KScNb₂O₆ (P4/mmm) (P = 20 GPa) was studied in TPSS, where its density of states within about 0.2 eV of the Fermi level equals 0.434 states/eV per atom.
Within PBEsol, Fe6CoPt (P4/mmm) (+0.8% biaxial strain in the (100) plane) is found to have a density of states within about 0.2 eV of the Fermi level of 0.637 states/eV per atom, a spin polarisation near the Fermi level of -40.27 %, a largest spin moment on one atom of 2.706 μB, an energy relative to the unstrained cell of 1.689 meV/atom and a mean in-plane stress, positive in tension of 3.006 GPa.
Within PBE, C40 vanadium disilicide is found to have a density of states within about 0.2 eV of the Fermi level of 0.583 states/eV per atom.
Within PBE, Ag₆InSn (Pmm2) (+0.5% (100) biaxial strain) is found to have a density of states within about 0.2 eV of the Fermi level of 0.317 states/eV per atom, an energy relative to the unstrained cell of 0.340 meV/atom and a mean in-plane stress, positive in tension of 0.546 GPa.